{"formula": "dangling bond on a germanium atom with two Ge and one O nearest neighbors, in the vicinity of the Al₂O₃/Ge(001) interface", "case": "0.3 Å into the Ge from interface 2, the lower (001) face of Ge against Al2O3, total charge 0, reaction: Ge-H → bare Ge + H in a nearby bond", "xc": "RPBE", "remark": "one path at one site in one model; not checked against measurements", "forward reaction barrier [eV]": 1.45, "Ea,rev [eV]": 0.36, "ΔE = E_final − E_initial [eV]": 1.09}
{"formula": "dissociation of adsorbed Rh(CH₂CHCH₂)₃ into adsorbed Rh(CH₂CHCH₂)₂(CH₂CHCH) and H on CH₂CHCH₂-precovered Rh(111) (3.2 CH₂CHCH₂ per nm²)", "case": "1.57 nm² cell", "xc": "harmonic transition-state theory on RPBE//rev-vdW-DF2", "remark": "may be too fast, as any rise to the separated fragments isn't counted; the reactant is unbound in this method, so this means little", "log₁₀ of the forward rate constant kf (s⁻¹) at 200 °C": -16.9, "log₁₀ of the forward rate constant kf (s⁻¹) at 300 °C": -11.7, "log₁₀ of the forward rate constant kf (s⁻¹) at 400 °C": -8.1}
{"formula": "antipolar Pbca phase of HfO₂ with 3.12% of the cations replaced by La, another 3.12% by Al and 1.56% of the O atoms removed for charge compensation", "case": "stress-free, one quasi-random Hf30LaAlO63 cell", "xc": "r²SCAN", "remark": "not checked against measurements", "energy referenced to the polar Pca21 structure [meV per formula unit]": -17.3}
{"formula": "perovskite-phase SrTiO₃ with Si occupying 1 of the Ti sites in 8 formula units", "case": "stress-free, space group R-3, pseudocubic axes a ≤ b ≤ c", "xc": "LDA", "remark": "the same calculation in r2SCAN+rVV10 missed its lab check; omits the quantum motion that keeps real SrTiO3 non-polar", "frequency of the a-polarised soft phonon [1/cm]": 90, "soft-mode frequency along the b axis [1/cm]": 90, "frequency of the soft mode polarized along c [1/cm]": 90, "fractional soft-mode contribution to ε_ion along a": 0.29, "soft-mode share of the b-axis lattice permittivity": 0.29, "soft-mode dielectric strength normalised to the sum over all polar phonons (E ∥ c)": 0.29}
{"formula": "V_O defect in the TaC(001)–m-HfO₂(001)–TaC(001) sandwich", "case": "4.7 Å from the electrode's outer plane at interface 2, in the monoclinic HfO2, at a site bonded to 3 Hf, 7.5×10¹³ per cm²", "xc": "HSE", "remark": "one site in one model", "electrons donated by the defect to the electrode (Bader)": 0.48, "closest Hf-Hf approach across the vacancy [Å]": 3.40}
{"formula": "bare Co(0001)", "case": "bis(dimethylamino)dimethylsilane adsorbed, 0.84 nm² cell", "xc": "transition-state theory on rev-vdW-DF2//r2SCAN+rVV10", "remark": "this method missed its lab check on desorption; crowded by its periodic images", "Ea(molecular desorption, 250 °C) in the Arrhenius rate law [eV]": 1.02, "log10 of the rate constant for non-dissociative desorption in s⁻¹ at 150 °C": 8.1, "log10 of the rate constant for non-dissociative desorption in s⁻¹ at 250 °C": 10.5, "log10 of the rate constant for non-dissociative desorption in s⁻¹ at 350 °C": 12.0, "log10 of the rate constant for non-dissociative desorption in s⁻¹ at 450 °C": 13.1}
{"formula": "amorphous phase of In-Ga-Zn-O with 1:3:6 cation stoichiometry", "case": "Ga atom (bonded to 4 O; 3.78 Å from the defect) at an O vacancy (charge +2; the missing O was bonded to 1 Ga and 2 Zn; nearest metals Zn at 1.9 Å, Ga at 2.4 Å, Zn at 2.5 Å, Ga at 2.8 Å and Zn at 3.6 Å)", "xc": "HSE06 on r2SCAN geometries", "remark": "such values missed their lab check; a learned potential made the glass", "⁷¹Ga quadrupolar coupling constant C_Q [MHz]": 17.1}
{"formula": "bare m-HfO₂(-111) surface", "case": "ordered monolayer of the carboxylic acid C11H5F17O2 (R-COOH → RCOO* + H*, R = 1H,1H,2H,2H-perfluorodecyl, H* on a surface anion), 2.29 molecules per nm², 1 per cell", "xc": "r2SCAN+rVV10 on rev-vdW-DF2 geometries", "remark": "not checked against measurements", "average reaction energy per adsorbate (uncoated surface and gas as reference, negative = favourable) [eV]": -3.64}
{"formula": "pristine Ru(0001)", "case": "reaction [C6H5N]H* + HfCp(NMe2)3 → [C6H5N]Hf(C5H5)(NMe2)2* + HNMe2 (HfCp(NMe2)3 = (cyclopentadienyl)tris(dimethylamido)hafnium) at a full inhibitor layer of aniline (bound by aniline → C6H6N* + ½ H2; 1.9 per nm²), 1.57 nm² cell, gas at 10 Pa", "xc": "transition-state theory on r2SCAN+rVV10", "remark": "not checked against measurements; with estimated vibrations", "log10 of the site-normalised net rate (s⁻¹) at 150 °C, parallel reactions not considered": -1.0, "log10 of the site-normalised net rate (s⁻¹) at 250 °C, parallel reactions not considered": -2.1, "log10 of the site-normalised net rate (s⁻¹) at 350 °C, parallel reactions not considered": -2.9}
{"formula": "second intermediate in the aqueous cleavage of the Si-Si bond of SiH2(OH)-SiH3 (a cluster model of silicon) by F⁻", "case": "3 further explicit waters, etchant at 1 mol/L, associative path; at this point: with the bond broken and a new group on the center", "xc": "B3LYP-D4/C-PCM", "length of the Si–Si bond to the leaving group [Å]": 4.136, "Si-F bond length (entering group) [Å]": 1.640, "angle of the new bond relative to the bond to the leaving group [degrees]": 92}
{"formula": "a-GaZnO (Ga:Zn = 1:1)", "case": "O atom (bonded to 2 Ga and 2 Zn; 3.54 Å from the defect) at interstitial H (charge +1; as a hydroxyl; nearest metals Ga at 2.4 Å, Ga at 2.5 Å, Ga at 2.5 Å, Zn at 2.6 Å and Zn at 2.7 Å)", "xc": "LAK on r2SCAN geometries", "remark": "such values missed their lab check; a learned potential made the glass", "¹⁷O quadrupole coupling C_Q (eQV_zz/h) [MHz]": -2.98}
{"formula": "wurtzite AlN", "sg": "P6₃mc, no. 186", "case": "point defect Siᵢ, charge +4", "xc": "r²SCAN", "nearest-neighbor Si–N distance [Å]": 1.68, "distance from Si to each of its 2nd to 3rd closest N neighbors [Å]": 1.79, "Si–N distance (4th nearest N atom) [Å]": 1.87, "nearest-neighbor Si–Al distance [Å]": 2.34}
{"formula": "Se-substitutional Fe in freestanding ML 2H-MoSe₂", "xc": "HSE", "remark": "such values missed their lab check", "(+/0) charge transition level above the VBM [eV]": 0.63, "(+/0) charge transition level below the CBM [eV]": 1.34, "ε(+1/0) vs. vacuum [eV]": -5.09, "(0/-) charge transition level above the VBM [eV]": 1.48, "(0/-) charge transition level below the CBM [eV]": 0.49, "ε(0/-1) vs. vacuum [eV]": -4.24}
{"formula": "the reaction SiHI3* → SiI3* + H* on Si-terminated CoSi2(111)", "xc": "optB88-vdW//rev-vdW-DF2", "remark": "the same calculation in rev-vdW-DF2 missed its lab check; the saddle is mainly another motion than the bond's breaking", "activation energy from the adsorbed reactant [eV]": 0.39, "apparent activation barrier, referenced to the gas-phase reactant [eV]": -0.41}
{"formula": "wurtzite-structure AlN containing 25 at.% beryllium and 25 at.% silicon relative to total cations", "case": "stress-free, one quasi-random Al24Be12Si12N48 cell", "xc": "r²SCAN", "remark": "not checked against measurements", "cell length a [Å]": 3.004, "unit-cell edge c [Å]": 4.832}
{"formula": "non-crystalline SiO₂ with 4.1 surface OH groups per square nanometer", "case": "reaction O-[C4H12NSi]* + HfCp2Me2 → O-Hf(C5H5)2Me* + [C4H12NSi]Me (HfCp2Me2 = bis(cyclopentadienyl)dimethylhafnium) at a full inhibitor layer of bis(dimethylamino)dimethylsilane (bound by SiMe2(NMe2)2 + H* → SiC4H12N* + C2H7N; 2.1 per nm²), less one molecule per cell,, 1.45 nm² cell", "xc": "optB88-vdW//r2SCAN+rVV10", "remark": "not checked against measurements; a higher saddle may lie on the way; from a constrained structure, not a true saddle; one patch of a glass that a learned potential made; the reference layer relaxed to a lower form; the slab has a lower form", "ΔETS (vs. separated reactants) [eV]": 1.96, "ETS − EIS, with the adsorbed state as initial state (IS) [eV]": 3.06}
{"formula": "polar orthorhombic ZrO₂", "case": "point defect Er_Zr, in the growth that favours it most, with chemical potentials relative to the elements of -8.12 eV for Er and -8.99 eV for Zr", "xc": "r2SCAN with HSE06 band edges", "remark": "the guest's 4f shell is frozen; not checked against measurements", "defect formation energy of the +1 charge state for EF at the valence band edge [eV]": 1.08, "defect formation energy of the -1 charge state for EF at the valence band edge [eV]": 2.55, "formation energy (EF = Eg/2) [eV]": -0.20}
{"formula": "4H-SiC", "case": "point defect Cu_Si, 4H polytype, charge +1, spin 1, on the hexagonal site of Si, about C1 symmetry, nucleus: C with 3 Si at 1.88 to 1.90 Å and 1 Cu at 2.02 Å, 3.27 Å from the atom with the most spin", "xc": "DD-PBE0 on HSE06 geometries", "A_iso(¹³C) [MHz]": 5.25, "¹³C anisotropic hyperfine parameter b (A∥ = a + 2b) [MHz]": 3.65, "spin-up minus spin-down electron count in the atom's Voronoi cell [electrons]": 0.081}
{"formula": "the reaction Al(C2H5)I* → AlI* + C2H5* on Al/Sc-terminated Al3Sc(111)", "xc": "rev-vdW-DF2", "stretched Al-C bond length in the TS geometry (bond breaking) [Å]": 2.60, "magnitude of the imaginary frequency at the transition state in the rigid-slab approximation [1/cm]": 129, "Q_ads^TS (Bader, net) [e]": -1.06, "ΔZPE‡ (forward) [eV]": -0.04}
{"formula": "elementary step AlH₂Cl* + * → AlH₂* + Cl* on RuAl(100) with Al termination", "xc": "optB88-vdW//rev-vdW-DF2", "remark": "this method puts whole depositions too far uphill", "reaction energy for separately adsorbed reactants and products [eV]": 0.18}
{"formula": "(2×1)-reconstructed Si(100) carrying one F on every dimer atom", "case": "etch step (*Si)2(*SiF)SiF + F2(g) → (*Si)2SiF2 + *SiF2 (F2 breaking the Si-Si dimer bond), 1.18 nm² cell", "xc": "r2SCAN+rVV10", "remark": "not checked against measurements", "ΔE_rxn (separated reactants → product) [eV]": -8.54}
{"formula": "AlMe3 adsorbed on bare β-Ga2O3(010)", "case": "coverage 0.73 per nm², intact", "xc": "rev-vdW-DF2//r2SCAN+rVV10", "remark": "not checked against measurements; partly dissociated, with a bond stretched by over 18%; counts from the monomer, though the vapour can be largely dimers; the surface is metastable, as it has a lower form; at best metastable, as a reacted form is lower in r2SCAN+rVV10", "E_slab+ads − E_slab − E_ads,free [eV]": -2.31}
{"formula": "the gas-phase reaction Ir(hfac)(chd) + H2 → IrH(chd) + Hhfac", "case": "chd: 1,3-cyclohexadiene, hfac: hexafluoroacetylacetonato", "xc": "ωB97M-V//PBE0-D3(BJ)", "remark": "not checked against measurements", "ΔrH(298 K) [kJ mol⁻¹]": 176.4, "free energy change ΔG for the reaction at 298 K, 1 bar [kJ mol⁻¹]": 152, "free energy change ΔG for the reaction at 500 K, 1 bar [kJ mol⁻¹]": 133, "free energy change ΔG for the reaction at 700 K, 1 bar [kJ mol⁻¹]": 115}
{"formula": "H_i in a-In-Ga-Zn-O (In:Ga:Zn = 4:2:3)", "case": "168-atom sample no. 1", "xc": "DD-PBE0 + transition-state theory with r2SCAN prefactors", "remark": "a learned potential made the glass; the activation energy is too high, to judge by measurements; the highest saddle's energy is only estimated", "Ea of defect diffusion in charge state +1, 100–400 °C [eV]": 1.58, "base-10 logarithm of the diffusivity prefactor D0 in cm²/s in the +1 charge state, 100–400 °C": -0.1}
{"formula": "amorphous In-Ga oxide (In:Ga = 1:1)", "case": "H atom (of a hydroxyl; nearest O at 1.002 and 1.55 Å; its O has Ga at 1.88 Å (which has 4 O), Ga at 1.96 Å (6 O)) at interstitial H (charge -1; as a hydroxyl; nearest metals Ga at 2.4 Å, Ga at 2.4 Å, Ga at 2.6 Å, In at 2.9 Å and In at 3.1 Å)", "xc": "LAK on r2SCAN geometries", "remark": "such values missed their lab check, which had only other elements; a learned potential made the glass; it may ionize in a larger cell; metals trap two of the electrons, and in HSE06 such forms are almost never as stable as charge +1; includes a lasting rearrangement of the glass", "quadrupolar coupling C_Q(²H) [MHz]": 0.173, "asymmetry parameter η of the electric field gradient tensor": 0.12}
{"formula": "Al₂Ti", "sg": "Cmmm, no. 65", "case": "point defect Clᵢ, with the a axis shorter than b", "xc": "LAK + defect scattering theory", "remark": "not checked against measurements; a host atom left its site as it relaxed", "average residual resistivity per at.% over crystal directions, dilute limit [μΩ cm per at.%]": 35.7}
{"formula": "fluorinated (111) facet of bixbyite In₂O₃ carrying 3.4 F per square nanometre", "case": "ligand transfer F* + SOCl2 → Cl* + SOFCl, which hands Cl to a top In atom (originally bonded to 3 O and 3 F), 1.78 nm² cell", "xc": "rev-vdW-DF2//r2SCAN+rVV10", "remark": "r2SCAN+rVV10 missed its lab check on barriers; a higher saddle may lie on the way; the barrier may be largely the molecule's release from another site; the product has a lower form", "max_(i<j) (Ej − Ei) along the reaction path, including desorption [eV]": 1.79}
{"formula": "amorphous InGaZnO4 of low density (5.53 g/cm³)", "case": "In atom (bonded to 5 O; 3.99 Å from the defect) at interstitial H (charge +1; as a hydroxyl; nearest metals Zn at 2.5 Å, In at 2.6 Å, Zn at 2.6 Å, Ga at 2.7 Å and Zn at 2.9 Å)", "xc": "LAK on r2SCAN geometries", "remark": "such values missed their lab check, which had only other elements; a learned potential made the glass; the structure isn't a minimum in HSE06; includes a lasting rearrangement of the glass", "¹¹⁵In quadrupolar coupling constant C_Q [MHz]": 254}
{"formula": "bare Mo(110)", "case": "reaction Et2S → C2H5S* + C2H5* (Et2S = diethyl sulfide), 1.12 nm² cell, gas at 10 Pa", "xc": "transition-state theory on optB88-vdW//r2SCAN+rVV10", "remark": "r2SCAN+rVV10 missed its lab check on sticking probabilities; with estimated vibrations", "log10 of the site-normalised net rate (s⁻¹) at 150 °C, parallel reactions not considered": 4.1, "log10 of the site-normalised net rate (s⁻¹) at 250 °C, parallel reactions not considered": 4.4, "log10 of the site-normalised net rate (s⁻¹) at 350 °C, parallel reactions not considered": 4.3, "log10 of the site-normalised net rate (s⁻¹) at 450 °C, parallel reactions not considered": 4.3}
{"formula": "amorphous Al2O3 with 7.2 OH per nm²", "case": "reaction acetone → C3H5O* + H* (as an enolate), 1.11 nm² cell", "xc": "rev-vdW-DF2//r2SCAN+rVV10", "remark": "not checked against measurements; one patch of a glass that a learned potential made; other bonds change too; the slab has a lower form", "ΔEr for forming the adsorbed products from the non-interacting reactants, with the surface annealed [eV]": -0.59}
{"formula": "Ir", "sg": "Fm-3m", "case": "in tension along [100], other stresses relaxed", "xc": "r²SCAN", "length of the most stretched Ir–Ir bond at 0% tensile strain [Å]": 2.718, "length of the most stretched Ir–Ir bond at 1% tensile strain [Å]": 2.728, "length of the most stretched Ir–Ir bond at 2.5% tensile strain [Å]": 2.743, "length of the most stretched Ir–Ir bond at 5% tensile strain [Å]": 2.770, "length of the most stretched Ir–Ir bond at 7.5% tensile strain [Å]": 2.799, "length of the most stretched Ir–Ir bond at 10% tensile strain [Å]": 2.828}
{"formula": "the transition state of the gas-phase ligand exchange SiCl4 + Al(CH3)3 → SiCl3CH3 + Al(CH3)2Cl", "case": "singlet path", "xc": "ωB97X-D3(BJ)", "Si-Cl distance (breaking bond) [Å]": 2.13, "Si-Cl Mayer bond order (breaking bond)": 0.90, "Al-C distance (breaking bond) [Å]": 2.04, "Al-C Mayer bond order (breaking bond)": 0.71, "distance between the Si and C atoms of the bond being made [Å]": 2.42, "Mayer bond order between the bond-forming Si and C atoms": 0.47}